Calculated properties

formula, system, method, center-to-ligand La-H separation [angstrom], center-to-ligand La-N separation [angstrom], smallest hydrogen–lanthanum–nitrogen angle [°], largest ∠H–La–N [°], θ(N–La–N) [°]
gaseous LaH(NHMe)2⁻, "doublet, anion of: hydridobis(methylamido)lanthanum", ωB97X-D3(BJ), 2.241, 2.323, 109, 113, 108